Calculated properties

clean (111) surface of copper, surface Cu atom (bonded to 9 Cu, and to N of the adsorbate; 0.1 Å above the adsorbate-free surface's top heavy atom; one of 2 alike) beside intact adsorbed N2H4, θ = 1.14 nm⁻² / r2SCAN+rVV10 / shortest Cu–Cu bond length: 2.50 Å / largest bonded Cu–Cu distance: 2.60 Å / d(Cu–N_ads): 2.15 Å